Calculated properties

1. In-Ga-O in the amorphous phase (In:Ga at. ratio 2:1), O atom (bonded to 2 In and 1 Ga; 3.10 Å from the defect) at an O vacancy holding one H (charge +1; as H on metal; the missing O was bonded to 1 In and 2 Ga; nearest metals Ga at 1.8 Å, Ga at 2.0 Å, In at 2.6 Å, In at 3.3 Å and In at 3.3 Å): LAK on r2SCAN geometries (remark: such values missed their lab check; a learned potential made the glass) quadrupole coupling C_Q of ¹⁷O 4.76 MHz
2. amorphous In-Ga-Zn oxide (In:Ga:Zn = 2:3:1), O atom (bonded to 1 In and 2 Ga; 3.58 Å from the defect) at interstitial H (charge -1; as a hydroxyl; nearest metals Ga at 2.4 Å, Ga at 2.5 Å, In at 2.6 Å, Ga at 2.7 Å and In at 2.9 Å): r2SCAN (remark: such values missed their lab check; a learned potential made the glass; it may ionize in a larger cell; metals trap two of the electrons, and in HSE06 such forms are almost never as stable as charge +1) quadrupole coupling C_Q of ¹⁷O 4.39 MHz, field-gradient asymmetry η 0.59
3. amorphous multicomponent oxide with In, Ga and Zn cations in a mole ratio of 3:1:1, O atom (bonded to 1 In and 2 Ga; 3.97 Å from the defect) at an O vacancy holding two H (charge 0; as two H on metals; the missing O was bonded to 4 In; nearest metals In at 2.1 Å, In at 2.2 Å, In at 2.4 Å, In at 2.6 Å and In at 3.8 Å): HSE06 on r2SCAN geometries (remark: such values missed their lab check; a learned potential made the glass; the structure isn't a minimum in HSE06) quadrupole coupling C_Q of ¹⁷O 4.75 MHz
4. In-Zn-O in the amorphous phase (In:Zn at. ratio 1:2), O atom (bonded to 2 In and 2 Zn; 3.06 Å from the defect) at an O vacancy (charge 0; the missing O was bonded to 1 In and 2 Zn; nearest metals Zn at 1.6 Å, Zn at 1.6 Å, In at 1.9 Å, Zn at 3.3 Å and Zn at 3.4 Å): r2SCAN (remark: such values missed their lab check; a learned potential made the glass) quadrupole coupling C_Q of ¹⁷O -2.33 MHz, field-gradient asymmetry η 0.77
5. a-InGaZnO4 at a low density of 5.53 g/cm³, O atom (neighbours Ga at 1.84 Å (which has 4 O), Zn at 2.04 Å (5 O), In at 2.15 Å (5 O), In at 2.50 Å (5 O); 2.38 Å from the defect) at an O vacancy with one H 4.3 Å away (charge +1; as H on metal; the missing O was bonded to 3 Ga and 1 Zn; the metals nearest to the vacant site are Ga at 2.1 Å, Zn at 2.2 Å, Ga at 2.4 Å, Ga at 2.5 Å and Ga at 3.1 Å): LAK on r2SCAN geometries (remark: such values missed their lab check; a learned potential made the glass; the structure isn't a minimum in HSE06) quadrupole coupling C_Q of ¹⁷O 3.36 MHz, field-gradient asymmetry η 0.68
6. In-Zn-O in the amorphous phase (In:Zn at. ratio 1:1), O atom (bonded to 3 In and 1 Zn; 3.36 Å from the defect) at an O vacancy with one H 2.3 Å away (charge -1; as H on metal; the missing O was bonded to 1 In and 3 Zn; the metals nearest to the vacant site are In at 1.5 Å, Zn at 1.7 Å, Zn at 1.9 Å, Zn at 2.4 Å and Zn at 3.4 Å): r2SCAN (remark: such values missed their lab check; a learned potential made the glass; it may ionize in a larger cell; metals trap two of the electrons, and in HSE06 such forms are almost never as stable as charge +1) quadrupole coupling C_Q of ¹⁷O -1.60 MHz, field-gradient asymmetry η 0.33
7. amorphous multicomponent oxide with In, Ga and Zn cations in a mole ratio of 3:1:2, O atom (bonded to 1 In, 1 Ga and 1 Zn; 3.18 Å from the defect) at an O vacancy holding one H (charge -1; as H on metal; the missing O was bonded to 1 In, 1 Ga and 2 Zn; nearest metals Ga at 2.0 Å, Zn at 2.1 Å, Zn at 2.1 Å, In at 2.5 Å and Ga at 3.3 Å): r2SCAN (remark: such values missed their lab check; a learned potential made the glass; it may ionize in a larger cell; metals trap two of the electrons, and in HSE06 such forms are almost never as stable as charge +1) quadrupole coupling C_Q of ¹⁷O 4.54 MHz, field-gradient asymmetry η 0.13
8. Ga-Zn-O in the amorphous phase (Ga:Zn at. ratio 1:5), O atom (bonded to 4 Zn; 2.95 Å from the defect) at an O vacancy (charge +2; the missing O was bonded to 4 Zn; nearest metals Zn at 2.0 Å, Zn at 2.2 Å, Zn at 2.6 Å, Zn at 2.9 Å and Zn at 3.3 Å): LAK on r2SCAN geometries (remark: such values missed their lab check; a learned potential made the glass) quadrupole coupling C_Q of ¹⁷O -2.73 MHz
9. amorphous In-Zn oxide (In:Zn = 1:3), O atom (neighbours Zn at 1.93 Å (which has 4 O), Zn at 2.01 Å (5 O), In at 2.11 Å (6 O), Zn at 2.23 Å (4 O); 3.99 Å from the defect) at interstitial H (charge -1; as H on metal; nearest metals Zn at 1.5 Å, Zn at 1.8 Å, Zn at 2.1 Å, Zn at 2.7 Å and Zn at 3.1 Å): HSE06 on r2SCAN geometries (remark: such values missed their lab check; a learned potential made the glass; usually not the lowest form at this charge) quadrupole coupling C_Q of ¹⁷O 2.29 MHz, field-gradient asymmetry η 0.42
10. Ga-Zn-O in the amorphous phase (Ga:Zn at. ratio 1:1), O atom (bonded to 1 Ga and 2 Zn; 2.93 Å from the defect) at an O vacancy holding one H (charge +1; as H on metal; the missing O was bonded to 2 Ga and 1 Zn; nearest metals Zn at 1.9 Å, Ga at 2.0 Å, Ga at 3.1 Å, Zn at 3.3 Å and Zn at 3.5 Å): LAK on r2SCAN geometries (remark: such values missed their lab check; a learned potential made the glass) quadrupole coupling C_Q of ¹⁷O 5.26 MHz
11. amorphous multicomponent oxide with In, Ga and Zn cations in a mole ratio of 2:1:1, O atom (neighbours Ga at 2.03 Å (which has 5 O), In at 2.11 Å (5 O), In at 2.14 Å (5 O), In at 2.24 Å (4 O); 2.49 Å from the defect) at an O vacancy holding one H (charge +1; as H on metal; the missing O was bonded to 3 In; nearest metals In at 1.9 Å, In at 2.1 Å, In at 2.3 Å, In at 3.1 Å and Ga at 3.3 Å): r2SCAN (remark: such values missed their lab check; a learned potential made the glass; the sign means little, as η is near 1) quadrupole coupling C_Q of ¹⁷O 1.71 MHz, field-gradient asymmetry η 0.90
12. amorphous In-Ga oxide (In:Ga = 1:2), O atom (bonded to 1 In and 2 Ga at 1.85 to 2.11 Å), defect-free, quenched sample 8: r2SCAN with semicore states (remark: such values missed their lab check; a learned potential made the glass) quadrupole coupling C_Q of ¹⁷O 4.77 MHz
13. amorphous multicomponent oxide with In, Ga and Zn cations in a mole ratio of 2:1:2, O atom (bonded to 2 In and 2 Ga; 2.72 Å from the defect) at an O vacancy with one H 3.2 Å away (charge -1; as H on metal; the missing O was bonded to 1 In, 1 Ga and 2 Zn; the metals nearest to the vacant site are Ga at 1.5 Å, In at 1.9 Å, Zn at 2.2 Å, In at 3.0 Å and In at 3.6 Å): r2SCAN (remark: such values missed their lab check; a learned potential made the glass; metals trap two of the electrons, and in HSE06 such forms are almost never as stable as charge +1) quadrupole coupling C_Q of ¹⁷O -2.72 MHz, field-gradient asymmetry η 0.85
14. In-Ga-O in the amorphous phase (In:Ga at. ratio 3:1), O atom (bonded to 3 In; 2.14 Å from the defect) at interstitial H (charge +1; as a hydroxyl; nearest metals In at 2.5 Å, In at 2.7 Å, In at 2.9 Å, In at 3.0 Å and In at 3.1 Å): HSE06 on r2SCAN geometries (remark: such values missed their lab check; a learned potential made the glass) quadrupole coupling C_Q of ¹⁷O 4.22 MHz
15. amorphous multicomponent oxide with In, Ga and Zn cations in a mole ratio of 1:1:4, O atom (bonded to 2 In and 2 Zn at 1.97 to 2.27 Å), no defects, quench #6: r2SCAN with semicore states (remark: such values missed their lab check; a learned potential made the glass) quadrupole coupling C_Q of ¹⁷O -2.25 MHz
16. In-Zn-O in the amorphous phase (In:Zn at. ratio 5:1), O atom (bonded to 3 In at 2.06 to 2.17 Å), no defects, quench #4: r2SCAN with semicore states (remark: such values missed their lab check; a learned potential made the glass) quadrupole coupling C_Q of ¹⁷O 4.21 MHz
17. amorphous multicomponent oxide with In, Ga and Zn cations in a mole ratio of 1:3:6, O atom (bonded to 1 Ga and 2 Zn; 3.01 Å from the defect) at an O vacancy (charge +2; the missing O was bonded to 1 Ga and 3 Zn; nearest metals Zn at 2.3 Å, Zn at 2.5 Å, Zn at 2.6 Å, Ga at 2.8 Å and Zn at 3.2 Å): r2SCAN (remark: such values missed their lab check; a learned potential made the glass; includes a lasting rearrangement of the glass) quadrupole coupling C_Q of ¹⁷O 4.53 MHz, field-gradient asymmetry η 0.60
18. amorphous multicomponent oxide with In, Ga and Zn cations in a mole ratio of 3:2:1, O atom (bonded to 1 In and 2 Ga; to 3 In and 1 Ga without the defect; 2.72 Å from the defect) at an O vacancy holding one H (charge -1; as H on metal; the missing O was bonded to 2 In and 2 Ga; nearest metals Ga at 1.6 Å, Ga at 1.7 Å, In at 2.5 Å, In at 2.9 Å and In at 3.5 Å): HSE06 on r2SCAN geometries (remark: such values missed their lab check; a learned potential made the glass; metals trap two of the electrons, and in HSE06 such forms are almost never as stable as charge +1; includes a lasting rearrangement of the glass) quadrupole coupling C_Q of ¹⁷O 4.40 MHz
19. Ga-Zn-O in the amorphous phase (Ga:Zn at. ratio 1:2), O atom (bonded to 1 Ga and 2 Zn; 2.47 Å from the defect) at an O vacancy holding one H (charge -1; as H on metal; the missing O was bonded to 1 Ga and 3 Zn; nearest metals Zn at 1.7 Å, Ga at 1.9 Å, Zn at 1.9 Å, Zn at 2.0 Å and Zn at 3.5 Å): LAK on r2SCAN geometries (remark: such values missed their lab check; a learned potential made the glass; it may ionize in a larger cell; metals trap two of the electrons, and in HSE06 such forms are almost never as stable as charge +1) quadrupole coupling C_Q of ¹⁷O 4.20 MHz
20. Ga-Zn-O in the amorphous phase (Ga:Zn at. ratio 2:1), O atom (bonded to 1 Ga and 2 Zn at 1.88 to 2.05 Å), no defects, quench #4: r2SCAN with semicore states (remark: such values missed their lab check; a learned potential made the glass) quadrupole coupling C_Q of ¹⁷O -2.93 MHz
21. amorphous In-Zn oxide (In:Zn = 2:1), O atom (bonded to 1 In and 3 Zn; 3.95 Å from the defect) at interstitial H (charge +1; as a hydroxyl; nearest metals Zn at 2.4 Å, In at 2.8 Å, In at 2.8 Å, In at 2.9 Å and In at 3.2 Å): r2SCAN (remark: such values missed their lab check; a learned potential made the glass) quadrupole coupling C_Q of ¹⁷O -1.61 MHz, field-gradient asymmetry η 0.81
22. amorphous In-Ga-Zn oxide (In:Ga:Zn = 1:2:1), O atom (bonded to 1 In and 2 Ga; 3.12 Å from the defect) at an O vacancy holding one H (charge -1; as H on metal; the missing O was bonded to 1 In, 1 Ga and 1 Zn; nearest metals In at 1.6 Å, Zn at 1.9 Å, Ga at 2.1 Å, Ga at 3.1 Å and Ga at 3.3 Å): r2SCAN (remark: such values missed their lab check; a learned potential made the glass; it may ionize in a larger cell; metals trap two of the electrons, and in HSE06 such forms are almost never as stable as charge +1; includes a lasting rearrangement of the glass) quadrupole coupling C_Q of ¹⁷O 5.18 MHz, field-gradient asymmetry η 0.59
23. amorphous Ga2O3, O atom (bonded to 3 Ga; to 4 Ga without the defect; 2.49 Å from the defect) at an O vacancy holding one H (charge -1; as H on metal; the missing O was bonded to 3 Ga; nearest metals Ga at 1.9 Å, Ga at 1.9 Å, Ga at 2.0 Å, Ga at 2.6 Å and Ga at 3.2 Å): HSE06 on r2SCAN geometries (remark: such values missed their lab check; a learned potential made the glass; metals trap two of the electrons) quadrupole coupling C_Q of ¹⁷O 3.82 MHz
24. In-Ga-O in the amorphous phase (In:Ga at. ratio 1:5), O atom (bonded to 3 Ga at 1.81 to 1.90 Å), no defects, quench #5: r2SCAN with semicore states (remark: such values missed their lab check; a learned potential made the glass) quadrupole coupling C_Q of ¹⁷O 5.87 MHz
25. amorphous multicomponent oxide with In, Ga and Zn cations in a mole ratio of 1:4:1, O atom (bonded to 1 In and 2 Ga; 2.63 Å from the defect) at an O vacancy (charge 0; the missing O was bonded to 1 In and 3 Ga; nearest metals Ga at 1.5 Å, Ga at 2.0 Å, Ga at 2.4 Å, In at 2.5 Å and Ga at 3.2 Å): HSE06 on r2SCAN geometries (remark: such values missed their lab check; a learned potential made the glass) quadrupole coupling C_Q of ¹⁷O 5.60 MHz
26. amorphous multicomponent oxide with In, Ga and Zn cations in a mole ratio of 5:1:6, O atom (bonded to 2 In and 2 Zn; 2.75 Å from the defect) at an O vacancy (charge 0; the missing O was bonded to 1 In and 3 Zn; nearest metals In at 1.8 Å, Zn at 1.9 Å, Zn at 2.1 Å, Zn at 2.7 Å and Zn at 3.7 Å): LAK on r2SCAN geometries (remark: such values missed their lab check; a learned potential made the glass) quadrupole coupling C_Q of ¹⁷O -1.83 MHz
27. amorphous multicomponent oxide with In, Ga and Zn cations in a mole ratio of 10:1:1, O atom (bonded to 4 In; 3.59 Å from the defect) at an O vacancy (charge +2; the missing O was bonded to 2 In and 1 Ga; nearest metals Ga at 1.3 Å, In at 2.4 Å, In at 2.5 Å, Zn at 2.9 Å and In at 3.3 Å): LAK on r2SCAN geometries (remark: such values missed their lab check; a learned potential made the glass; includes a lasting rearrangement of the glass; the sign means little, as η is near 1) quadrupole coupling C_Q of ¹⁷O -0.97 MHz
28. amorphous In-Ga-Zn oxide (In:Ga:Zn = 2:1:3), O atom (bonded to 3 In and 1 Zn at 1.94 to 2.44 Å), defect-free, quenched sample 7: LAK on r2SCAN geometries (remark: such values missed their lab check; a learned potential made the glass) quadrupole coupling C_Q of ¹⁷O 3.88 MHz
29. amorphous Ga-Zn oxide (Ga:Zn = 5:1), O atom (bonded to 3 Ga at 1.85 to 2.01 Å), defect-free, quenched sample 8: r2SCAN with semicore states (remark: such values missed their lab check; a learned potential made the glass) quadrupole coupling C_Q of ¹⁷O 5.67 MHz
30. amorphous multicomponent oxide with In, Ga and Zn cations in a mole ratio of 1:3:2, O atom (bonded to 2 Ga and 1 Zn; 3.13 Å from the defect) at an O vacancy (charge 0; the missing O was bonded to 2 Ga and 1 Zn; nearest metals Ga at 1.7 Å, Ga at 1.7 Å, Zn at 2.8 Å, Ga at 3.2 Å and Ga at 3.3 Å): HSE06 on r2SCAN geometries (remark: such values missed their lab check; a learned potential made the glass) quadrupole coupling C_Q of ¹⁷O 5.00 MHz
31. In-Ga-O in the amorphous phase (In:Ga at. ratio 1:1), O atom (bonded to 1 In and 2 Ga; 3.26 Å from the defect) at an O vacancy (charge +2; the missing O was bonded to 1 In and 2 Ga; nearest metals In at 2.4 Å, Ga at 2.9 Å, In at 3.3 Å, Ga at 3.4 Å and Ga at 3.5 Å): HSE06 on r2SCAN geometries (remark: such values missed their lab check; a learned potential made the glass; includes a lasting rearrangement of the glass) quadrupole coupling C_Q of ¹⁷O 4.85 MHz